We ran r²SCAN+rVV10 on La-doped anatase TiO₂ with 2 La substituting for Ti and 1 oxygen vacancy per 24 formula units (lowest arrangement found, stress-free, space group Pmm2) (remark: not checked against measurements; the anatase cell is partly reconstructed; its symmetry isn't settled) and found that its share of O in the valence band edge is 0.87, its share of Ti in the valence band edge is 0.09 and its share of Ti in the conduction band edge is 0.95.

When the 8-formula-unit SrTiO₃ perovskite supercell with 4 Ca substituted for Sr (one quasi-random cell, (111) film at 0% biaxial strain, space group P1) is calculated with r²SCAN+rVV10 (remark: not checked against measurements), the share of O in the valence band edge is 0.98 and the share of Ti in the conduction band edge is 0.94.

When Pb-doped Sr₃Ti₂O₇ (Ruddlesden-Popper phase, 2 Sr replaced per 2 formula units) (lowest arrangement found, stress-free, space group P-1) is calculated with r²SCAN+rVV10 (remark: not checked against measurements), the share of O in the valence band edge is 0.68, the share of Pb in the valence band edge is 0.28, the share of Ti in the conduction band edge is 0.90 and the share of O in the conduction band edge is 0.08.

When (La, Sc) co-substituted perovskite SrTiO₃ (4 La on Sr sites and 4 Sc on Ti sites per 8 formula units) (one quasi-random cell, stress-free, space group P1) is calculated with r²SCAN+rVV10 (remark: not checked against measurements), the share of O in the valence band edge is 0.94, the share of Ti in the conduction band edge is 0.84 and the share of O in the conduction band edge is 0.09.

We ran r²SCAN+rVV10 on an anatase cell of 8 TiO₂ units with indium replacing 2 of the titanium atoms and 2 Li in the interstices (lowest arrangement found, stress-free, space group P1) (remark: not checked against measurements) and found that its share of O in the valence band edge is 0.95, its share of Ti in the conduction band edge is 0.92 and its share of O in the conduction band edge is 0.08.

We ran r²SCAN+rVV10 on anatase TiO₂ co-doped with 2 Ga and 1 W on Ti sites per 16 formula units (lowest arrangement found, stress-free, space group P-4m2) (remark: not checked against measurements) and found that its share of O in the valence band edge is 0.97 and its share of Ti in the conduction band edge is 0.98.

We ran r²SCAN+rVV10 on rutile TiO2 with 2 In for Ti and 1 W for Ti in 8 formula units (lowest arrangement found, stress-free, space group Imm2) (remark: not checked against measurements) and found that its share of O in the valence band edge is 0.98, its share of Ti in the conduction band edge is 0.76, its share of W in the conduction band edge is 0.13 and its share of O in the conduction band edge is 0.08.

We ran r²SCAN+rVV10 on anatase TiO2 with 1 Ba for Ti and 1 O vacancy in 16 formula units (lowest arrangement found, stress-free, space group P1) (remark: not checked against measurements; the anatase cell is partly reconstructed) and found that its share of O in the valence band edge is 0.95 and its share of Ti in the conduction band edge is 0.96.

We ran r²SCAN+rVV10 on the Ruddlesden-Popper phase Sr₂TiO₄ ((001) film at 0% biaxial strain, space group I4/mmm) (remark: not checked against measurements) and found that its share of O in the valence band edge is 0.97 and its share of Ti in the conduction band edge is 0.95.

We ran r²SCAN+rVV10 on a rutile TiO₂ supercell (8 formula units) containing 2 interstitial H plus 2 Y substituting for Ti (lowest arrangement found, stress-free, space group Ima2) (remark: not checked against measurements) and found that its share of O in the valence band edge is 0.98, its share of Ti in the conduction band edge is 0.89 and its share of O in the conduction band edge is 0.08.

We ran r²SCAN+rVV10 on a superlattice built from repeated rutile TiO₂/SnO₂ (101) bilayers (1 and 1 cation planes in turn, stress-free, space group Pc) (remark: not checked against measurements) and found that its share of O in the valence band edge is 0.99, its share of Ti in the conduction band edge is 0.85, its share of Sn in the conduction band edge is 0.10 and its share of O in the conduction band edge is 0.05.

We ran r²SCAN+rVV10 on rutile-type TiO₂ with 1 Sn substituted for Ti per 8 formula units ((110) film clamped to the lattice of IrO2, space group P1) (remark: not checked against measurements) and found that its share of O in the valence band edge is 1, its share of Ti in the conduction band edge is 0.95 and its share of O in the conduction band edge is 0.05.